formula, space group, system, functional, remark, result
tetragonal TiNiSi, P4/nmm, -, DFT-r2SCAN, -, electrical resistivity at 300 K 34.0 μΩ cm
cubic CuAl, Pm-3m, "ε_biax = +2.4% in the (001) plane, all other strains zero", DFT (LDA), -, "density of states within about 0.2 eV of the Fermi energy 0.332 states/eV per atom; mean carrier speed at the Fermi energy 9.027 10⁵ m/s; average in-plane normal stress (+ tensile, − compressive) 5.079 GPa"
orthorhombic V2Pd, Fmmm, -, DFT-PBEsol, -, structural energy difference relative to the P4/nmm form 28.97 meV atom⁻¹; Poisson's ratio (Hill) 0.368; longitudinal sound velocity v_l (polycrystalline) 5.869 km s⁻¹; transverse sound velocity v_t of the polycrystalline aggregate 2.683 km s⁻¹; Debye temperature (elastic) 378.2 K
trigonal Mo3TiC2Ge2, P3m1, -, PET-OMat-S (machine-learned potential), -, C44 131.5 GPa; Poisson's ratio (Hill) 0.302; longitudinal sound velocity v_l (polycrystalline) 6.380 km s⁻¹; transverse sound velocity v_t of the polycrystalline aggregate 3.396 km s⁻¹; Debye temperature (elastic) 476.8 K
tetragonal Fe3RuPt4, I4/mmm, -, DFT-PBEsol, not the ground state, density of states within about 0.4 eV of the Fermi energy 0.901 states/eV per atom; spin polarization near the Fermi level -17.61 %; G_Hill 125.9 GPa; Hill Young's modulus E_H 323.6 GPa; maximum phonon frequency at Γ (simulation cell) 250.0 1/cm; maximum local spin moment 3.081 μB
cubic RbKNaSb, F-43m, -, DFT-HSE06, -, CBM effective mass 0.12 m_0
hexagonal LaCuP, P6_3/mmc, -, sX-LDA, -, calculated bandgap energy 0.00 eV
monoclinic Ru2PtCuAl2, C2, -, DFT-r2SCAN, -, average nearest-neighbor distance at the 12-coordinate Ru site 2.689 Å
NbPdGa, P-6m2, -, DFT-HSE06, -, heat of formation -0.52 eV atom⁻¹
rhombohedral InGa4P2As3, R3m, "(0001) biaxial strain, ε = +1.2%", DFT-r2SCAN, -, mean atomic volume 23.3 Å³ per atom
tetragonal Sn4Pb, I4/m, -, SOGGA, doubtful, density of states within about 0.2 eV of the Fermi energy 0.469 states/eV per atom
rhombohedral KTlPb2Br6, R3, -, DD-r2SCANH, -, calculated min. direct gap 4.102 eV
wurtzite BeS, P6_3mc, "(11-20) biaxial strain, ε = +0.75%", DFT-HSE06, -, calculated min. direct gap 6.226 eV
orthorhombic Ga3SbNAs3, Amm2, fixed Ga3AlNAs3 cell, DFT-HSE06, -, calculated bandgap energy 0.00 eV
rhombohedral AlScIn2N4, R-3m, -, PET-OMat-S+D3(BJ) (machine-learned potential), -, heat of formation -0.72 eV atom⁻¹
HfTaSi2O7, C2, -, PBEsol+SOC, -, calculated bandgap energy 0.00 eV